crystal; case; theory; remark; change in net moment of the cell on inserting oxygen [μB]
additional O atom in a-VN; begun with parallel moments, in one cell, at the highest saddle of the easiest endless path, with nearby atoms V 1.93, V 1.98, V 2.00 Å away; PBEsol; "the magnetic state may change with the impurity at a site; a learned potential made the glass"; 0.18